Calculations on Nb4TiSe8Te2 (P3m1) with r2SCAN+rVV10 yield a formation energy per atom of -0.93 eV atom⁻¹.